Simulation summary

MoTiSe2Te2 (space group P-6m2, No. 187) by rev-vdW-DF2 → calculated VBM–CBM gap 0.00 eV
BeSeO4 (space group I-4, No. 82), with the lattice vectors of BeSO4 by B3LYP → calculated VBM–CBM gap 6.42 eV
Sn3MgO4 (space group P4mm, No. 99) by optB88-vdW → calculated VBM–CBM gap 1.36 eV
Al2NiNb (space group I-4m2, No. 119), +1% uniaxial strain parallel to [100] by revTPSS → calculated VBM–CBM gap 0.00 eV